- bilayer with MoxW1−xSe2 (x = 0.75) on top of PtTeS: HSE06 with r2SCAN's spin-orbit shift computed energy gap of PtTeS 1.23 eV, computed energy gap of Mo0.75W0.25Se2 1.78 eV
- BP (110) (F-43m)/BeSe (110) (F-43m): r2SCAN+rVV10 work of separation 0.593 J/m², minimum interfacial distance 1.97 Å, interface dipole 0.525 eV